First-principles data

1. Si•(O₂Si) dangling bond near the Si(110)/SiO2 boundary, 1.4 Å into the amorphous SiO2 from interface 1, total charge 0, reaction: among the atoms of Si• + H2S, a step that breaks S-H and forms Si-H: HSE06 (remark: one path at one site in one model; the reactants have a lower arrangement; not checked against measurements) energy of the initial state relative to the neutral dangling bond alone and H2S in the gas 0.80 eV